DFT results

HSE06 predicts that a thin film exposing the (001) face of BiAuO<sub>2</sub> (thickness ≈ 12 Å, indices referred to the ordered cell, Y substituted for the outermost Bi) has an ionisation energy of 4.91 eV.
PBEsol predicts that hexagonal AlHf<sub>2</sub>B<sub>6</sub> (10-10) (P6/mmm, No. 191) (9.2 Å thick) has a density of electronic states g(E) within roughly 0.2 eV on either side of the Fermi level of 0.367 states/eV per atom.
HSE06 predicts that a thin film exposing the (10-11) face of HfRb<sub>2</sub>Cl<sub>6</sub> (t<sub>film</sub> ≈ 12 Å, surface ∥ parent {111}_cubic) has a calculated lowest direct bandgap of 5.584 eV.
HISS+SOC predicts that a sheet of RhTeBr (C2/m) (1 layer) has a m<sub>e</sub>* of 0.37 mₑ.